{"compound": "amorphous InGaZnO4", "system": "O atom (bonded to 2 In and 2 Zn at 2.00 to 2.20 Å), defect-free, quenched sample 1", "method": "r²SCAN", "remark": "such values missed their lab check; a learned potential made the glass", "quadrupole coupling C_Q of ¹⁷O [MHz]": -1.79, "field-gradient asymmetry η": 0.59}